Simulation summary

compound	case	theory	remark	result
reaction Hf(N(CH3)2)3(NH3)* → Hf(N(CH3)2)2(NH3)* + N(CH3)2* on Hf/N-terminated HfN(100)	-	harmonic transition-state theory on RPBE//rev-vdW-DF2	-	log10(k1/s⁻¹), forward step, T = 200 °C 8.9; log10(k1/s⁻¹), forward step, T = 300 °C 9.8; log10(k1/s⁻¹), forward step, T = 400 °C 10.5; log10 of the backward rate constant in site⁻¹ s⁻¹ at 300 °C and unit coverages -0.3
splitting of surface-bound WO2Cl2 into adsorbed WO2Cl and one chlorine adatom on the silicon-terminated (112) face of tetragonal WSi2 precovered with 12.1 oxygen atoms per square nanometer	supercell area of 1.24 nm²	harmonic transition-state theory on optB88-vdW//rev-vdW-DF2	the same calculation in rev-vdW-DF2 missed its lab check on clean surfaces' barriers; the surface itself rearranges; the layer rearranges into a higher form than its reference, and a lower one may exist; an adsorbed state may be short-lived; it may split as it lands; the saddle has no imaginary mode on a rigid slab; may include a further rebuilding of the surface; may be too fast, as any rise to the separated fragments isn't counted	log10(k1/s⁻¹), forward step, T = 200 °C 0.4; log10(k1/s⁻¹), forward step, T = 300 °C 2.4; log10(k1/s⁻¹), forward step, T = 400 °C 3.9
reaction Ta(NH2)Cp(CO)2* → TaCp(CO)2* + NH2* on N-terminated ε-TaN(10-11)	-	harmonic transition-state theory on rev-vdW-DF2	this method missed its lab check on barriers; further bonds break past the saddle	log10(k1/s⁻¹), forward step, T = 200 °C 8.2; log10(k1/s⁻¹), forward step, T = 300 °C 9.0; log10(k1/s⁻¹), forward step, T = 400 °C 9.6
adsorbed Ti(CH3)Cl splitting into adsorbed TiCl and CH3 on the C54-TiSi2(131) slab (Si/Ti-terminated, axes a < b < c)	-	harmonic transition-state theory on RPBE//rev-vdW-DF2	the surface itself rearranges	log10(k1/s⁻¹), forward step, T = 200 °C -0.8; log10(k1/s⁻¹), forward step, T = 300 °C 1.7; log10(k1/s⁻¹), forward step, T = 400 °C 3.5; log10 of the backward rate constant in site⁻¹ s⁻¹ at 300 °C and unit coverages 9.4
decomposition of *RhCl(PF3)2 to *RhCl(PF3) and *PF3 on CO-modified Rh(211) (CO coverage 7.3 nm⁻²)	supercell area of 1.78 nm²	harmonic transition-state theory on rev-vdW-DF2	this method missed its lab check on clean surfaces' barriers; it may split as it lands; may be too fast, as any rise to the separated fragments isn't counted	log10(k1/s⁻¹), forward step, T = 200 °C 11.5; log10(k1/s⁻¹), forward step, T = 300 °C 11.7; log10(k1/s⁻¹), forward step, T = 400 °C 11.8
the reaction Al(C2H5)2(hfac)* → Al(C2H5)2* + hfac* on Al/Cu-terminated θ-CuAl2(101)	hfac: hexafluoroacetylacetonate	harmonic transition-state theory on RPBE//rev-vdW-DF2	the path may rise further; only an estimate, as no saddle converged; the reactant is unbound in this method, so this means little	log10(k1/s⁻¹), forward step, T = 200 °C 2.1; log10(k1/s⁻¹), forward step, T = 300 °C 4.0; log10(k1/s⁻¹), forward step, T = 400 °C 5.4
the reaction NiH(tmeda)Cl* + H* → Ni(tmeda)Cl* + H2* on Al-terminated Ni2Al3(10-11)	tmeda: tetramethylethylenediamine	harmonic transition-state theory on optB88-vdW//rev-vdW-DF2	the same calculation in rev-vdW-DF2 missed its lab check on barriers	common logarithm of the rate constant of the forward reaction in s⁻¹ per site, at 200 °C and unit coverages -1.8; common logarithm of the rate constant of the forward reaction in s⁻¹ per site, at 300 °C and unit coverages 0.9; common logarithm of the rate constant of the forward reaction in s⁻¹ per site, at 400 °C and unit coverages 2.8; log10 of the backward rate constant in site⁻¹ s⁻¹ at 300 °C and unit coverages 4.3
the reaction chd* → cyclo[CH2CHCHCHCHCH]* + H* on Ru(0001) precovered with 11.8 H per nm²	1.02 nm² cell, chd: 1,3-cyclohexadiene	harmonic transition-state theory on rev-vdW-DF2	this method missed its lab check on clean surfaces' barriers; may be too fast, as any rise to the separated fragments isn't counted	log10(k1/s⁻¹), forward step, T = 200 °C 11.2; log10(k1/s⁻¹), forward step, T = 300 °C 11.6; log10(k1/s⁻¹), forward step, T = 400 °C 11.8